Calculated properties

According to r2SCAN+rVV10, RbNaLaBr5 (space group C2/c) has a Na NQCC (absolute value) of 1.27 MHz, a maximum sodium nuclear quadrupole resonance (NQR) frequency of 0.660 MHz, a V$_{zz}$(La) of 6.54 ×10²¹ V/m², a (V$_{xx}$ − V$_{yy}$)/V$_{zz}$ at the La site of 0.87, a La NQCC (absolute value) of 32.6 MHz and a maximum lanthanum nuclear quadrupole resonance (NQR) frequency of 6.41 MHz.

At the r2SCAN level, Pd7InGa2 (space group I4/mmm) shows a Ga NQCC (absolute value) of 2.50 MHz and a maximum gallium nuclear quadrupole resonance (NQR) frequency of 1.25 MHz.